* third transition state for Ga–As bond cleavage in Ga(OH)2(H2O)-AsH2 (GaAs cluster model) by HF in water, no further explicit waters, etchant at 1 mol/L, a path on which the metal first binds the new group; at this point: Ga-As breaks: ωB97M-V/SMD//B3LYP-D4 (remark: the vibrations don't confirm a saddle) Wiberg bond order (WBO) of the gallium–arsenic bond to the leaving group 0.13, IAO charge on the central Ga atom 1.39 e, intrinsic atomic orbital (IAO) charge of the departing arsenic 0.15 e